crystal, space group, case, theory, remark, result, measured
Pd4Ni3Sn2, C2/m, -, GGA-PBEsol, -, density 10.89 g/cm³; mean distance to the nearest neighbour 2.620 Å; lattice constant a 8.431 Å; lattice constant b 3.937 Å; lattice constant c 8.052 Å; β of the conventional cell 106.8 °, -
AgHg2InSe4, P1, -, r²SCAN, -, density 6.752 g/cm³; mean distance to the nearest neighbour 2.619 Å; lattice constant a 7.483 Å; lattice constant b 7.501 Å; lattice constant c 8.710 Å, -
PbLa2O4, Cmcm, -, HSE, -, density 7.265 g/cm³; mean distance to the nearest neighbour 2.380 Å; lattice constant a 3.611 Å; lattice constant b 11.89 Å; lattice constant c 11.69 Å; mean distance from the Pb site to its 2 nearest neighbours 2.355 Å, -
FeSi-type cobalt monosilicide, -, biaxially strained by -1.5% in the (110) plane, r²SCAN, -, density 6.993 g/cm³; mean distance to the nearest neighbour 2.277 Å; shortest distance from Co to its first shell of neighbours 2.265 Å; longest distance from Co to its first shell of neighbours 2.725 Å; strain normal to the (110) plane 1.166 %, "unstrained CoSi (cubic, P213): density 6.65 g/cm³"
Hf7Rh6, R-3m, -, r²SCAN, -, density 13.59 g/cm³; mean distance to the nearest neighbour 2.710 Å; lattice constant a 5.423 Å; lattice constant c 26.87 Å; mean distance from the Hf site to its first shell of neighbours 3.045 Å, -
CaLaPd2Pb2, P-3m1, -, r²SCAN, -, density 9.171 g/cm³; mean distance to the nearest neighbour 2.974 Å; lattice constant a 4.848 Å; lattice constant c 7.172 Å; mean distance from the Pd site to its 3 nearest neighbours 2.799 Å, -
MgLa2O4, Cmce, -, HSE, -, density 6.355 g/cm³; mean distance to the nearest neighbour 2.149 Å; lattice constant a 5.502 Å; lattice constant b 12.40 Å; lattice constant c 5.610 Å; mean distance from the La site to its 4 nearest neighbours 2.451 Å, -
CaCdMn8As4, P2/m, -, r²SCAN, "doubtful: the cells may be in different spin or electronic states, so their differences needn't come from the stated change", density 5.657 g/cm³; mean distance to the nearest neighbour 2.637 Å; lattice constant a 7.622 Å; lattice constant b 4.387 Å; lattice constant c 8.248 Å; β of the conventional cell 108.4 °, -
Pb4HgS3Se2, I4mm, -, r²SCAN, -, density 7.965 g/cm³; mean distance to the nearest neighbour 2.869 Å; lattice constant a 4.241 Å; lattice constant c 29.76 Å; mean distance from the Hg site to its 6 nearest neighbours 2.939 Å, -
Ag3InSb2, Cmcm, -, r²SCAN, -, density 8.027 g/cm³; mean distance to the nearest neighbour 2.841 Å; lattice constant a 12.95 Å; lattice constant b 7.780 Å; lattice constant c 5.602 Å; mean distance from the Ag site to its 8 nearest neighbours 2.879 Å, -
Ta4Co3Ni, Amm2, -, GGA-PBEsol, -, density 14.38 g/cm³; mean distance to the nearest neighbour 2.530 Å; lattice constant a 4.158 Å; lattice constant b 2.869 Å; lattice constant c 18.57 Å; mean distance from the Ta site to its first shell of neighbours 2.688 Å, -
thionyl chloride (SOCl2), P21/m, -, r²SCAN+D3(BJ), -, density 2.066 g/cm³; mean distance to the nearest neighbour 1.768 Å; lattice constant a 4.317 Å; lattice constant b 10.20 Å; lattice constant c 4.354 Å; β of the conventional cell 94.46 °, -